With DFT (r2SCAN), we obtain for Y3MgAgAu2Al2 (Amm2) a mean Bader basin volume (Y) of 16.1 Å³, a mean Bader basin volume (Mg) of 7.8 Å³, a mean Bader basin volume (Ag) of 33.6 Å³, a mean Bader basin volume (Au) of 34.8 Å³ and a mean Bader basin volume (Al) of 17.3 Å³.

Calculations on La3CdAlS7 (P6_3) with DFT (r2SCAN) yield a mean Bader basin volume (La) of 21.0 Å³, a mean Bader basin volume (Cd) of 15.3 Å³, a mean Bader basin volume (Al) of 5.0 Å³ and a mean Bader basin volume (S) of 28.5 Å³.

With DFT (r2SCAN), we obtain for IrPS (P2_13) a mean Bader basin volume (Ir) of 16.2 Å³, a mean Bader basin volume (P) of 13.4 Å³ and a mean Bader basin volume (S) of 15.9 Å³.

Calculations on WFeIr2 (Pmmm) with DFT (r2SCAN) yield a mean Bader basin volume (W) of 12.8 Å³, a mean Bader basin volume (Fe) of 9.9 Å³ and a mean Bader basin volume (Ir) of 16.8 Å³.

With DFT (r2SCAN), we obtain for LaIr4Zn (P-6m2) a mean Bader basin volume (La) of 19.5 Å³, a mean Bader basin volume (Ir) of 18.6 Å³ and a mean Bader basin volume (Zn) of 11.4 Å³.

Calculations on ZrTi2Se4 (C2/m) with DFT (r2SCAN) yield a mean Bader basin volume (Zr) of 14.4 Å³, a mean Bader basin volume (Ti) of 10.9 Å³ and a mean Bader basin volume (Se) of 28.3 Å³.

Calculations on YMgRh2Si2 (P-3m1) with DFT (r2SCAN) yield a mean Bader basin volume (Y) of 15.9 Å³, a mean Bader basin volume (Mg) of 4.8 Å³, a mean Bader basin volume (Rh) of 21.6 Å³ and a mean Bader basin volume (Si) of 18.3 Å³.

With DFT (r2SCAN), we obtain for CaLa2MgCo (P4/mmm) a mean Bader basin volume (Ca) of 23.1 Å³, a mean Bader basin volume (La) of 33.5 Å³, a mean Bader basin volume (Mg) of 19.9 Å³ and a mean Bader basin volume (Co) of 39.2 Å³.

Calculations on Ag3Zn13 (Amm2) with DFT (r2SCAN) yield a mean Bader basin volume (Ag) of 17.6 Å³ and a mean Bader basin volume (Zn) of 14.1 Å³.

With DFT (r2SCAN), we obtain for LaZrIr2Zn (I-4m2) a mean Bader basin volume (La) of 21.2 Å³, a mean Bader basin volume (Zr) of 14.4 Å³, a mean Bader basin volume (Ir) of 26.0 Å³ and a mean Bader basin volume (Zn) of 15.0 Å³.

With r2SCAN+rVV10, we obtain for V2MoSe4S2 (P3m1) a mean Bader basin volume (V) of 9.7 Å³, a mean Bader basin volume (Mo) of 12.9 Å³, a mean Bader basin volume (Se) of 25.8 Å³ and a mean Bader basin volume (S) of 23.3 Å³.

With r2SCAN+rVV10, we obtain for Y4AgTeSe2 (P2/m) a mean Bader basin volume (Ag) of 35.1 Å³, a mean Bader basin volume (Y) of 16.6 Å³, a mean Bader basin volume (Te) of 38.9 Å³ and a mean Bader basin volume (Se) of 32.0 Å³.

Calculations on Na2SnTeO6 (P2_1/c) with DFT (r2SCAN) yield a mean Bader basin volume (Na) of 7.6 Å³, a mean Bader basin volume (Sn) of 9.7 Å³, a mean Bader basin volume (Te) of 8.3 Å³ and a mean Bader basin volume (O) of 13.5 Å³.

With DFT (r2SCAN), we obtain for TiRhSi (P2_1/m) a mean Bader basin volume (Ti) of 10.1 Å³, a mean Bader basin volume (Rh) of 18.4 Å³ and a mean Bader basin volume (Si) of 14.5 Å³.

With r2SCAN+U+rVV10, we obtain for Na2Ag2MnCl6 (C2/m) a mean Bader basin volume (Na) of 8.8 Å³, a mean Bader basin volume (Ag) of 19.4 Å³, a mean Bader basin volume (Mn) of 11.4 Å³ and a mean Bader basin volume (Cl) of 29.0 Å³.

With r2SCAN+rVV10, we obtain for C4H5N2SCl (Cmcm) a mean Bader basin volume (C) of 10.1 Å³, a mean Bader basin volume (H) of 4.7 Å³, a mean Bader basin volume (N) of 13.0 Å³, a mean Bader basin volume (S) of 38.3 Å³ and a mean Bader basin volume (Cl) of 34.0 Å³.

With DFT (r2SCAN), we obtain for NbVCu2Ge4 (P4mm) a mean Bader basin volume (Nb) of 14.4 Å³, a mean Bader basin volume (V) of 10.9 Å³, a mean Bader basin volume (Cu) of 12.1 Å³ and a mean Bader basin volume (Ge) of 16.7 Å³.

Calculations on MgAg2Ga2 (I4/mmm) with DFT (r2SCAN) yield a mean Bader basin volume (Mg) of 7.6 Å³, a mean Bader basin volume (Ag) of 25.9 Å³ and a mean Bader basin volume (Ga) of 16.9 Å³.

Calculations on Y2ScIn2 (Immm) with DFT (r2SCAN) yield a mean Bader basin volume (Y) of 19.9 Å³, a mean Bader basin volume (Sc) of 17.8 Å³ and a mean Bader basin volume (In) of 40.5 Å³.

Calculations on C12H12O4 (C2/m) with r2SCAN+rVV10 yield a mean Bader basin volume (C) of 8.3 Å³, a mean Bader basin volume (H) of 6.4 Å³ and a mean Bader basin volume (O) of 15.6 Å³.

With DFT (r2SCAN), we obtain for LiSrSbS3 (P2_1/c) a mean Bader basin volume (Li) of 4.2 Å³, a mean Bader basin volume (Sr) of 19.1 Å³, a mean Bader basin volume (Sb) of 24.5 Å³ and a mean Bader basin volume (S) of 33.5 Å³.

Calculations on Pt8Cu2Sn (C2/m) with DFT (r2SCAN) yield a mean Bader basin volume (Pt) of 16.5 Å³, a mean Bader basin volume (Cu) of 10.3 Å³ and a mean Bader basin volume (Sn) of 13.1 Å³.

Calculations on C14H8O4 (P21/c) with r2SCAN+rVV10 yield a mean Bader basin volume (C) of 9.7 Å³, a mean Bader basin volume (H) of 5.0 Å³ and a mean Bader basin volume (O) of 15.7 Å³.

With DFT (r2SCAN), we obtain for Rb2Li14Hf3O14 (Immm) a mean Bader basin volume (Rb) of 24.1 Å³, a mean Bader basin volume (Li) of 2.9 Å³, a mean Bader basin volume (Hf) of 10.1 Å³ and a mean Bader basin volume (O) of 16.5 Å³.

With r2SCAN+rVV10, we obtain for rock-salt LaP (Fm-3m) a mean Bader basin volume (La) of 22.4 Å³ and a mean Bader basin volume (P) of 33.0 Å³.

With DFT (r2SCAN), we obtain for Fe3NiP2 (Pmc2_1) a mean Bader basin volume (Fe) of 9.7 Å³, a mean Bader basin volume (Ni) of 10.3 Å³ and a mean Bader basin volume (P) of 13.1 Å³.

Calculations on C7H9NO6S (P-1) with r2SCAN+rVV10 yield a mean Bader basin volume (C) of 9.4 Å³, a mean Bader basin volume (H) of 3.6 Å³, a mean Bader basin volume (O) of 16.9 Å³, a mean Bader basin volume (N) of 13.0 Å³ and a mean Bader basin volume (S) of 3.6 Å³.

Calculations on Au2InGa (C2/m) with DFT (r2SCAN) yield a mean Bader basin volume (Au) of 25.1 Å³, a mean Bader basin volume (In) of 19.1 Å³ and a mean Bader basin volume (Ga) of 14.0 Å³.

Calculations on Pd7ZnSb2Te2 (I4/mmm) with DFT (r2SCAN) yield a mean Bader basin volume (Pd) of 17.8 Å³, a mean Bader basin volume (Zn) of 11.6 Å³, a mean Bader basin volume (Sb) of 24.8 Å³ and a mean Bader basin volume (Te) of 27.3 Å³.

Calculations on Y6FeI10 (P-1) with r2SCAN+rVV10 yield a mean Bader basin volume (Y) of 17.3 Å³, a mean Bader basin volume (Fe) of 32.8 Å³ and a mean Bader basin volume (I) of 47.5 Å³.

With DFT (r2SCAN), we obtain for PtSiSb (P21/c) a mean Bader basin volume (Pt) of 22.5 Å³, a mean Bader basin volume (Si) of 13.8 Å³ and a mean Bader basin volume (Sb) of 22.9 Å³.

With DFT (r2SCAN), we obtain for Mg2ZnIn (P4/mmm) a mean Bader basin volume (Mg) of 7.4 Å³, a mean Bader basin volume (Zn) of 28.2 Å³ and a mean Bader basin volume (In) of 37.1 Å³.